First-principles data

| Formula | Symmetry | Case | Theory | Remark | ⁹¹Zr dipolar hyperfine term T (A∥ = a_iso + 2T) [MHz] |
|---|---|---|---|---|---|
| ordered Hf0.5Zr0.5O2 | Pc | Co-for-Hf substitution (Co_Hf), polar orthorhombic phase, Hf and Zr in alternate (001) planes, charge -3, spin 1, about C1 symmetry, nucleus: Zr with 7 O at 1.97 to 2.29 Å, 3.15 Å from the atom with the most spin | HSE06 | hardly checked against measurements for such a metal; the isotropic part lacks core polarization | 0.84 |
| monoclinic zirconium oxide | - | Hf–O defect pair (Hf_Zr–O_i), charge +1, spin 1/2, about C1 symmetry, nucleus: Zr with 8 O at 2.07 to 2.58 Å, 2.58 Å from the atom with the most spin | r2SCAN on HSE06 geometries | this charge is never the stable one; the isotropic part lacks core polarization; in a test radical the isotropic part was over 25% off the all-electron value | 0.12 |